Calculated properties

formula & symmetry & system & method & largest local d moment surviving at long times in the paramagnet [μB] & largest equal-time local magnetic moment of any d shell [μB] & m*/m$_{band}$ \\
\hline
yttrium cobalt phosphide YCo$_2$P$_2$ & I4/mmm, no. 139 & -2.4% biaxial strain in the (100) plane, other dimensions held & PBEsol+DMFT & 0.337 & 1.367 & 1.607 \\